| compound | space group | system | theory | remark | result |
|---|---|---|---|---|---|
| diplatinum silicide | I4/mmm | isolated [100] wire in vacuum, 0.63 nm in diameter,, 8 atoms per unit cell, composition Pt$_5$Si$_3$, T = 300 K, transport along the wire axis | r²SCAN | not checked against measurements; partly reconstructed from the ideal cut | ballistic conductance at E − E$_F$ = -0.2 eV 3.68 G₀; ballistic conductance at E − E$_F$ = -0.1 eV 2.91 G₀; ballistic conductance at E − E$_F$ = +0.1 eV 1.92 G₀; ballistic conductance at E − E$_F$ = +0.2 eV 2.00 G₀ |
| TaSi2 | P6222 | free-standing 1.18 nm diameter [2-1-10] nanowire, 36 atoms per repeat, as Ta12Si24, 300 K, current along the wire | PBEsol on rescaled r2SCAN geometries | not checked against measurements; partly reconstructed from the ideal cut | ballistic conductance at E − E$_F$ = -0.2 eV 3.34 G₀; ballistic conductance at E − E$_F$ = -0.1 eV 3.21 G₀; ballistic conductance at E − E$_F$ = +0.1 eV 2.61 G₀; ballistic conductance at E − E$_F$ = +0.2 eV 2.26 G₀ |
| ditantalum nitride | P-3m1 | isolated [2-1-10] wire in vacuum, 1.15 nm in diameter,, 24 atoms per unit cell, composition Ta$_{16}$N$_8$, T = 300 K, transport along the wire axis | RPBE on rescaled r2SCAN geometries | not checked against measurements | ballistic conductance at E − E$_F$ = -0.2 eV 5.47 G₀; ballistic conductance at E − E$_F$ = -0.1 eV 5.95 G₀; ballistic conductance at E − E$_F$ = +0.1 eV 5.55 G₀; ballistic conductance at E − E$_F$ = +0.2 eV 6.85 G₀ |
| intermetallic Pd$_2$Al$_3$ | P-3m1 | isolated [10-10] wire in vacuum, 0.74 nm in diameter,, 20 atoms per unit cell, composition Al$_{12}$Pd$_8$, T = 300 K, transport along the wire axis | r²SCAN | not checked against measurements; partly reconstructed from the ideal cut; a lower structure may have been missed | ballistic conductance 2.43 G₀; conductance per unit cross-section in the ballistic limit 0.433 ×10¹⁵ S/m²; ballistic G/A as a fraction of the bulk value 0.791; ratio of electrical conductivity to that of the bulk for a common constant relaxation time 0.402 |